DFT results

Compound, Space group, Case, Functional, Remark, Result
tetragonal MnLiAs(100), "P4/nmm, No. 129", thickness t = 9.6 Å, r²SCAN, not the ground state, magnetization M 1.06 μB per atom
GaVC2, P3m1, "(11-20) surface, 5.1 Å film", PET-OMAD-S (machine-learned potential), -, surface formation energy 1.48 J/m2